formula & symmetry & functional & result \\
\hline
Mo4Cr2Ge3C3 & C2/c & r2SCAN & nearest neighbours (Cr–C) 2.06 Å; nearest neighbours (Mo–C) 2.10 Å; nearest neighbours (Cr–Ge) 2.60 Å \\
monoclinic TiTa2W2Mo4 & #12 & r2SCAN & mean Bader charge (Ti) 1.22 e; mean Bader charge (Ta) 0.59 e; mean Bader charge (W) -0.55 e; mean Bader charge (Mo) -0.32 e \\